Computed values

## SrCuAs [P63/mmc], (11-20) surface, 4.2 Å film
r²SCAN+SOC results
electron affinity: 2.46 eV

## Hf4S [No. 13], (001) surface plane, 11.4 Å film
r²SCAN+rVV10 results
density of states within about 0.2 eV of the Fermi energy: 0.983 states/eV per atom

## MgGaAlSe2Te2 [No. 1], S atom occupying a Se lattice site (S(Se)) (site 2 of 2), 25% S
GW (G0W0@PBE) results
theoretical widest gap in the density of states around EF: 2.794 eV
theoretical energy gap between occupied and unoccupied states: 2.794 eV

## VHf3TaS10 [No. 156], neutral Hf self-interstitial (Hf(i)), 45-atom cell
r²SCAN+D3(BJ) results
remark: doubtful
total spin moment per cell: 3.405 Bohr magnetons

## Co8BC3 [No. 12]
DFT (PBEsol) results
remark: doubtful: it relaxed to a cell whose proportions differ from the given one's by over 8%
incompressibility: 279 GPa

## Sc2Pt4AlSi [No. 38]
mBEEF results
density of states within about 0.2 eV of the Fermi energy: 0.313 states/eV per atom

## Pt2Ni5 [No. 12], (001) surface plane, 17.0 Å film
HSE06 hybrid DFT results
remark: doubtful: the cells may be in different spin or electronic states, so their differences needn't come from the stated change
density of states within about 0.2 eV of the Fermi energy: 0.272 states/eV per atom
DOS spin polarization near EF: -24.51 %
largest single-site spin moment (m_max): 1.196 Bohr magnetons

## In3P2As [No. 5], neutral P vacancy defect (Vac(P)) (site 2 of 3), 36-atom cell
r2SCAN meta-GGA results
theoretical widest gap in the density of states around EF: 0.382 eV

## TlHBr2, (100) film, about 7 Å thick (on the ordered crystal's own axes), with Cl for the outermost Br
BEEF-vdW results
theoretical energy gap: 3.05 eV

## IrPtSn4 [P4/mmm], (101) surface, 14.8 Å film
r²SCAN+rVV10 results
density of states within about 0.2 eV of the Fermi energy: 0.266 states/eV per atom

## Mg2Co3Ga [No. 194], (10-10) surface plane, 12.6 Å film
HSE06 hybrid DFT results
theoretical energy gap: 0.00 eV

## Pd5PtB4 [No. 5]
r2SCAN meta-GGA results
mean Pt–neighbor distance (4 nearest neighbors): 2.137 angstrom
mean Pd–neighbor distance (4 nearest neighbors): 2.186 angstrom